formula & case & method & remark & ¹⁷⁷Hf A-tensor eigenvalue of smallest magnitude [MHz] & hafnium-177 hyperfine interaction tensor eigenvalue with the middle absolute value [MHz] & ¹⁷⁷Hf A-tensor eigenvalue of largest magnitude [MHz] \\
\hline
monoclinic HfO$_{2}$ & $\mathrm{Mg_{Hf}}$-$\mathrm{Si_{Hf}}$ associate, charge -1, spin 1/2, about C1 symmetry, nucleus: Hf with 7 O at 2.06 to 2.24 Å, 3.06 Å from the atom with the most spin & HSE06 & this charge is never the stable one; the isotropic part lacks core polarization & -8.42 & -8.51 & -9.73 \\